Simulation summary

Task: estimate the PBEsol+D3(BJ) result for a 2D sheet of Sn3S5Se (space group No. 146) (layer count 3) (remark: doubtful).
Answer: VBM depth below vacuum 6.56 eV

Task: estimate the HSE06@PBE result for a (11-20)-oriented surface of Mg2PBr (space group No. 160) (4.2 Å thick layer).
Answer: VBM depth below vacuum 5.84 eV